{"formula": "CdLi₂S₄Si", "sg": "P-42₁m, #113", "xc": "r2SCAN meta-GGA", "net magnetic moment [μB per atom]": 0.00}
{"formula": "MnP-type PdSi", "sg": "Pnma", "xc": "r2SCAN meta-GGA", "shear modulus [GPa]": 67, "Young's modulus [GPa]": 176}
{"formula": "HfFeCo2", "sg": "P4/mmm", "xc": "r2SCAN meta-GGA", "formation energy [eV per atom]": -0.23}
{"formula": "FeSnTi", "sg": "F-43m, #216", "xc": "r2SCAN meta-GGA", "remark": "the magnetic order is undecided", "net magnetic moment [μB per atom]": 0.52}